{"compound": "gaseous In(tBu)2", "system": "name: bis(tert-butyl)indium", "method": "binary-encounter-Bethe (BEB) theory on Hartree-Fock orbitals with an ωB97M-V threshold", "remark": "not checked against measurements", "electron-impact TICS at 8 eV [Å²]": 0.464, "electron-impact TICS at 10 eV [Å²]": 1.26, "electron-impact TICS at 12 eV [Å²]": 2.10, "electron-impact TICS at 15 eV [Å²]": 4.29, "electron-impact TICS at 20 eV [Å²]": 9.79, "electron-impact TICS at 30 eV [Å²]": 17.9}
{"compound": "gaseous HfCl2I", "system": "name: dichloroiodohafnium", "method": "binary-encounter-Bethe (BEB) theory on Hartree-Fock orbitals with an ωB97M-V threshold", "remark": "not checked against measurements; Hartree-Fock's electronic state may differ from DFT's", "electron-impact TICS at 8 eV [Å²]": 0.0205, "electron-impact TICS at 10 eV [Å²]": 0.285, "electron-impact TICS at 12 eV [Å²]": 0.912, "electron-impact TICS at 15 eV [Å²]": 3.13, "electron-impact TICS at 20 eV [Å²]": 7.15, "electron-impact TICS at 30 eV [Å²]": 11.7}
{"compound": "gaseous SiH3(iPr-amd)", "system": "name: (N,N'-diisopropylacetamidinato)silane", "method": "binary-encounter-Bethe (BEB) theory on Hartree-Fock orbitals with an ωB97M-V threshold", "remark": "not checked against measurements", "electron-impact TICS at 8 eV [Å²]": 0.00772, "electron-impact TICS at 10 eV [Å²]": 0.376, "electron-impact TICS at 12 eV [Å²]": 0.911, "electron-impact TICS at 15 eV [Å²]": 3.04, "electron-impact TICS at 20 eV [Å²]": 9.02, "electron-impact TICS at 30 eV [Å²]": 18.3}
{"compound": "gaseous MoCp(allyl)(CO)2", "system": "name: (allyl)dicarbonyl(cyclopentadienyl)molybdenum", "method": "binary-encounter-Bethe (BEB) theory on Hartree-Fock orbitals with an ωB97M-V threshold", "remark": "not checked against measurements; Hartree-Fock's electronic state may differ from DFT's", "electron-impact TICS at 8 eV [Å²]": 0.217, "electron-impact TICS at 10 eV [Å²]": 1.04, "electron-impact TICS at 12 eV [Å²]": 2.60, "electron-impact TICS at 15 eV [Å²]": 4.96, "electron-impact TICS at 20 eV [Å²]": 10.2, "electron-impact TICS at 30 eV [Å²]": 18.7}
{"compound": "gaseous Sn(allyl)2", "system": "name: bis(allyl)tin", "method": "binary-encounter-Bethe (BEB) theory on Hartree-Fock orbitals with an ωB97M-V threshold", "remark": "not checked against measurements", "electron-impact TICS at 8 eV [Å²]": 0.0988, "electron-impact TICS at 10 eV [Å²]": 1.10, "electron-impact TICS at 12 eV [Å²]": 2.50, "electron-impact TICS at 15 eV [Å²]": 4.70, "electron-impact TICS at 20 eV [Å²]": 8.80, "electron-impact TICS at 30 eV [Å²]": 14.6}
{"compound": "gaseous GaEtCl", "system": "name: chloro(ethyl)gallium", "method": "binary-encounter-Bethe (BEB) theory on Hartree-Fock orbitals with an ωB97M-V threshold", "remark": "not checked against measurements", "electron-impact TICS at 8 eV [Å²]": 0.0178, "electron-impact TICS at 10 eV [Å²]": 0.292, "electron-impact TICS at 12 eV [Å²]": 0.632, "electron-impact TICS at 15 eV [Å²]": 1.97, "electron-impact TICS at 20 eV [Å²]": 4.74, "electron-impact TICS at 30 eV [Å²]": 8.41}
{"compound": "gaseous InMe(OH2)", "system": "name: aqua(methyl)indium", "method": "binary-encounter-Bethe (BEB) theory on Hartree-Fock orbitals with an ωB97M-V threshold", "remark": "not checked against measurements", "electron-impact TICS at 8 eV [Å²]": 0.342, "electron-impact TICS at 10 eV [Å²]": 1.11, "electron-impact TICS at 12 eV [Å²]": 1.80, "electron-impact TICS at 15 eV [Å²]": 2.96, "electron-impact TICS at 20 eV [Å²]": 4.97, "electron-impact TICS at 30 eV [Å²]": 7.62}
{"compound": "gaseous Ga(acac)2", "system": "name: bis(acetylacetonato)gallium", "method": "binary-encounter-Bethe (BEB) theory on Hartree-Fock orbitals with an ωB97M-V threshold", "remark": "not checked against measurements", "electron-impact TICS at 8 eV [Å²]": 0.835, "electron-impact TICS at 10 eV [Å²]": 1.30, "electron-impact TICS at 12 eV [Å²]": 2.12, "electron-impact TICS at 15 eV [Å²]": 3.96, "electron-impact TICS at 20 eV [Å²]": 9.45, "electron-impact TICS at 30 eV [Å²]": 18.7}
{"compound": "gaseous Zr(SH)3", "system": "name: tris(sulfanyl)zirconium", "method": "binary-encounter-Bethe (BEB) theory on Hartree-Fock orbitals with an ωB97M-V threshold", "remark": "not checked against measurements; Hartree-Fock's electronic state may differ from DFT's", "electron-impact TICS at 8 eV [Å²]": 0.0888, "electron-impact TICS at 10 eV [Å²]": 0.379, "electron-impact TICS at 12 eV [Å²]": 1.35, "electron-impact TICS at 15 eV [Å²]": 3.95, "electron-impact TICS at 20 eV [Å²]": 8.15, "electron-impact TICS at 30 eV [Å²]": 12.9}
{"compound": "gaseous Hf(NMe2)(OH)2", "system": "name: (dimethylamido)dihydroxohafnium", "method": "binary-encounter-Bethe (BEB) theory on Hartree-Fock orbitals with an ωB97M-V threshold", "remark": "not checked against measurements; Hartree-Fock's electronic state may differ from DFT's", "electron-impact TICS at 8 eV [Å²]": 0.507, "electron-impact TICS at 10 eV [Å²]": 1.10, "electron-impact TICS at 12 eV [Å²]": 1.75, "electron-impact TICS at 15 eV [Å²]": 3.14, "electron-impact TICS at 20 eV [Å²]": 6.30, "electron-impact TICS at 30 eV [Å²]": 11.0}
{"compound": "gaseous MoCpBr2", "system": "name: dibromo(cyclopentadienyl)molybdenum", "method": "binary-encounter-Bethe (BEB) theory on Hartree-Fock orbitals with an ωB97M-V threshold", "remark": "not checked against measurements; Hartree-Fock's electronic state may differ from DFT's", "electron-impact TICS at 8 eV [Å²]": 0.0459, "electron-impact TICS at 10 eV [Å²]": 0.367, "electron-impact TICS at 12 eV [Å²]": 1.73, "electron-impact TICS at 15 eV [Å²]": 4.97, "electron-impact TICS at 20 eV [Å²]": 9.99, "electron-impact TICS at 30 eV [Å²]": 16.7}
{"compound": "gaseous HfCp2", "system": "name: bis(cyclopentadienyl)hafnium", "method": "binary-encounter-Bethe (BEB) theory on Hartree-Fock orbitals with an ωB97M-V threshold", "remark": "not checked against measurements; Hartree-Fock's electronic state may differ from DFT's; a ground state's spin is unsure", "electron-impact TICS at 8 eV [Å²]": 1.38, "electron-impact TICS at 10 eV [Å²]": 2.92, "electron-impact TICS at 12 eV [Å²]": 5.05, "electron-impact TICS at 15 eV [Å²]": 7.83, "electron-impact TICS at 20 eV [Å²]": 13.2, "electron-impact TICS at 30 eV [Å²]": 20.8}
{"compound": "gaseous NbMe2", "system": "name: dimethylniobium", "method": "binary-encounter-Bethe (BEB) theory on Hartree-Fock orbitals with an ωB97M-V threshold", "remark": "not checked against measurements; Hartree-Fock's electronic state may differ from DFT's", "electron-impact TICS at 8 eV [Å²]": 0.233, "electron-impact TICS at 10 eV [Å²]": 0.799, "electron-impact TICS at 12 eV [Å²]": 1.77, "electron-impact TICS at 15 eV [Å²]": 3.33, "electron-impact TICS at 20 eV [Å²]": 6.21, "electron-impact TICS at 30 eV [Å²]": 9.63}
{"compound": "gaseous Mo(NMe2)2", "system": "name: bis(dimethylamido)molybdenum", "method": "binary-encounter-Bethe (BEB) theory on Hartree-Fock orbitals with an ωB97M-V threshold", "remark": "not checked against measurements; Hartree-Fock's electronic state may differ from DFT's", "electron-impact TICS at 8 eV [Å²]": 0.274, "electron-impact TICS at 10 eV [Å²]": 0.901, "electron-impact TICS at 12 eV [Å²]": 1.97, "electron-impact TICS at 15 eV [Å²]": 3.99, "electron-impact TICS at 20 eV [Å²]": 8.36, "electron-impact TICS at 30 eV [Å²]": 14.7}
{"compound": "gaseous TaCl(NMe2)", "system": "name: chloro(dimethylamido)tantalum", "method": "binary-encounter-Bethe (BEB) theory on Hartree-Fock orbitals with an ωB97M-V threshold", "remark": "not checked against measurements; Hartree-Fock's electronic state may differ from DFT's; a ground state's spin is unsure; spin-contaminated", "electron-impact TICS at 8 eV [Å²]": 0.212, "electron-impact TICS at 10 eV [Å²]": 0.969, "electron-impact TICS at 12 eV [Å²]": 1.88, "electron-impact TICS at 15 eV [Å²]": 3.73, "electron-impact TICS at 20 eV [Å²]": 7.19, "electron-impact TICS at 30 eV [Å²]": 11.9}
{"compound": "gaseous Sn(dmamp)", "system": "name: (1-dimethylamino-2-methyl-2-propoxo)tin", "method": "binary-encounter-Bethe (BEB) theory on Hartree-Fock orbitals with an ωB97M-V threshold", "remark": "not checked against measurements", "electron-impact TICS at 8 eV [Å²]": 1.22, "electron-impact TICS at 10 eV [Å²]": 2.05, "electron-impact TICS at 12 eV [Å²]": 3.03, "electron-impact TICS at 15 eV [Å²]": 4.94, "electron-impact TICS at 20 eV [Å²]": 9.49, "electron-impact TICS at 30 eV [Å²]": 16.4}
{"compound": "gaseous SiH2(vinyl)", "system": "name: dihydrido(vinyl)silicon", "method": "binary-encounter-Bethe (BEB) theory on Hartree-Fock orbitals with an ωB97M-V threshold", "remark": "not checked against measurements", "electron-impact TICS at 8 eV [Å²]": 0.0462, "electron-impact TICS at 10 eV [Å²]": 0.411, "electron-impact TICS at 12 eV [Å²]": 0.840, "electron-impact TICS at 15 eV [Å²]": 1.95, "electron-impact TICS at 20 eV [Å²]": 3.97, "electron-impact TICS at 30 eV [Å²]": 6.81}
{"compound": "gaseous Mo(NtBu)", "system": "name: (tert-butylimido)molybdenum", "method": "binary-encounter-Bethe (BEB) theory on Hartree-Fock orbitals with an ωB97M-V threshold", "remark": "not checked against measurements; Hartree-Fock's electronic state may differ from DFT's; a ground state's spin is unsure", "electron-impact TICS at 8 eV [Å²]": 0.965, "electron-impact TICS at 10 eV [Å²]": 1.92, "electron-impact TICS at 12 eV [Å²]": 2.79, "electron-impact TICS at 15 eV [Å²]": 4.38, "electron-impact TICS at 20 eV [Å²]": 7.85, "electron-impact TICS at 30 eV [Å²]": 12.7}
{"compound": "gaseous Nb(OH)3", "system": "name: trihydroxoniobium", "method": "binary-encounter-Bethe (BEB) theory on Hartree-Fock orbitals with an ωB97M-V threshold", "remark": "not checked against measurements; Hartree-Fock's electronic state may differ from DFT's; a ground state's spin is unsure", "electron-impact TICS at 8 eV [Å²]": 0.538, "electron-impact TICS at 10 eV [Å²]": 1.18, "electron-impact TICS at 12 eV [Å²]": 1.71, "electron-impact TICS at 15 eV [Å²]": 2.57, "electron-impact TICS at 20 eV [Å²]": 4.51, "electron-impact TICS at 30 eV [Å²]": 7.40}
{"compound": "gaseous Ru(allyl)(CO)", "system": "name: (allyl)(carbonyl)ruthenium", "method": "binary-encounter-Bethe (BEB) theory on Hartree-Fock orbitals with an ωB97M-V threshold", "remark": "not checked against measurements; Hartree-Fock's electronic state may differ from DFT's", "electron-impact TICS at 8 eV [Å²]": 0.0427, "electron-impact TICS at 10 eV [Å²]": 0.417, "electron-impact TICS at 12 eV [Å²]": 1.38, "electron-impact TICS at 15 eV [Å²]": 3.04, "electron-impact TICS at 20 eV [Å²]": 6.14, "electron-impact TICS at 30 eV [Å²]": 10.9}
{"compound": "gaseous V(OH)2", "system": "name: dihydroxovanadium", "method": "binary-encounter-Bethe (BEB) theory on Hartree-Fock orbitals with an ωB97M-V threshold", "remark": "not checked against measurements; Hartree-Fock's electronic state may differ from DFT's", "electron-impact TICS at 8 eV [Å²]": 0.0133, "electron-impact TICS at 10 eV [Å²]": 0.136, "electron-impact TICS at 12 eV [Å²]": 0.253, "electron-impact TICS at 15 eV [Å²]": 0.934, "electron-impact TICS at 20 eV [Å²]": 2.34, "electron-impact TICS at 30 eV [Å²]": 4.44}
{"compound": "gaseous Zr(OH)", "system": "name: hydroxozirconium", "method": "binary-encounter-Bethe (BEB) theory on Hartree-Fock orbitals with an ωB97M-V threshold", "remark": "not checked against measurements; Hartree-Fock's electronic state may differ from DFT's", "electron-impact TICS at 8 eV [Å²]": 1.07, "electron-impact TICS at 10 eV [Å²]": 2.32, "electron-impact TICS at 12 eV [Å²]": 3.35, "electron-impact TICS at 15 eV [Å²]": 4.49, "electron-impact TICS at 20 eV [Å²]": 5.91, "electron-impact TICS at 30 eV [Å²]": 7.30}
{"compound": "gaseous Mg(EtCp)2", "system": "name: bis(ethylcyclopentadienyl)magnesium", "method": "binary-encounter-Bethe (BEB) theory on Hartree-Fock orbitals with an ωB97M-V threshold", "remark": "not checked against measurements", "electron-impact TICS at 8 eV [Å²]": 0.0408, "electron-impact TICS at 10 eV [Å²]": 1.43, "electron-impact TICS at 12 eV [Å²]": 3.12, "electron-impact TICS at 15 eV [Å²]": 6.08, "electron-impact TICS at 20 eV [Å²]": 13.2, "electron-impact TICS at 30 eV [Å²]": 23.8}
{"compound": "gaseous Nb(NtBu)(NEt2)2", "system": "name: (tert-butylimido)bis(diethylamido)niobium", "method": "binary-encounter-Bethe (BEB) theory on Hartree-Fock orbitals with an ωB97M-V threshold", "remark": "not checked against measurements; Hartree-Fock's electronic state may differ from DFT's", "electron-impact TICS at 8 eV [Å²]": 0.412, "electron-impact TICS at 10 eV [Å²]": 1.09, "electron-impact TICS at 12 eV [Å²]": 2.44, "electron-impact TICS at 15 eV [Å²]": 5.91, "electron-impact TICS at 20 eV [Å²]": 15.0, "electron-impact TICS at 30 eV [Å²]": 28.8}